First-principles data

| Formula | System | Theory | q_Bader(ads) [e] | Work function shift upon adsorption [eV] | Upper end of the adsorbate's harmonic vibrational spectrum [cm^-1] |
|---|---|---|---|---|---|
| N2H4 adsorbed on Mo(110) with a precoverage of 7.1 CO nm⁻² | slab area 1.12 × 10⁻¹⁴ cm² per cell | rev-vdW-DF2 | 0.22 | -0.93 | 3384 |